Computed values

Sc4PdNi2Cu (R-3m), +1.5% shear strain between [0001] and [1-100]
functional: LDA
density of states within about 0.2 eV of the Fermi level: 0.684 states/eV per atom